Calculated properties

monoclinic Y6GeAs2S3 [No. 12] was studied in r2SCAN, where its colour CIELAB (L*) equals 59, its colour CIELAB (a*) equals 1, its colour CIELAB (b*) equals -3 and its colour CIELAB (C*) equals 3.

Within r2SCAN, orthorhombic Pd3Pt2Au3 [No. 71] is found to have an electrons per atom (filled shells, Pd 4d) of 9.4, a band centre from the Fermi level (filled shells, Pd 4d) of -2.20 eV, an electrons per atom (filled shells, Pt 5d) of 9.0, a band centre from the Fermi level (filled shells, Pt 5d) of -2.67 eV, an electrons per atom (filled shells, Au 5d) of 9.7 and a band centre from the Fermi level (filled shells, Au 5d) of -4.01 eV.